Calculated properties

| formula | functional | Si-Cl bond length within the adsorbate [Å] |
|---|---|---|
| SiClOCH3 adsorbate on TaSi2(10-12), Si-terminated | rev-vdW-DF2 | 2.10 |